Calculated properties

* C14 MoBe2 (P6_3/mmc): r2SCAN basal-plane ρ_e-ph at room temperature 30.61 micro-ohm cm, c-axis resistivity due to electron-phonon scattering at room temperature 17.50 micro-ohm cm, electron-phonon mass enhancement parameter λ 0.409, electron mean free path (EMFP) at room temperature 6.891 nm